DFT (r2SCAN) predicts that C-for-N substitution in a monoclinic HfO2(010) stack with TiN(001) electrodes on both sides and 7.5 extra O per nm² (interface 1, first electrode layer from the oxide, 5 titanium neighbours, N = 9.4×10¹³ cm⁻²) (remark: one site in one model) has a length of the C atom's shortest bond, to Ti of 2.080 Å and a Bader charge of the C atom of -1.65 e.